How well do first-principles methods describe normal spinel CuGa2O4?

Lattice constant a. Calculations give 8.332 Å with GGA-PBEsol, 8.443 Å with GGA-PBE and 8.321 Å with r²SCAN. Measurements give 8.31 Å (spinel).

Formation energy. Calculations give -1.517 eV/atom with GGA-PBEsol, -1.576 eV/atom with MACE-MPA-0 (machine-learned potential), -1.482 eV/atom with SOGGA and -1.389 eV/atom with GGA-PBE. Experiment gives -1228 kJ/mol, or -1.8182 eV/atom (formation enthalpy, 298 K).

Density. Calculations give 6.156 g/cm³ with r²SCAN, 5.892 g/cm³ with GGA-PBE and 6.131 g/cm³ with GGA-PBEsol. Measurements give 6.17 g/cm³ (spinel, X-ray density).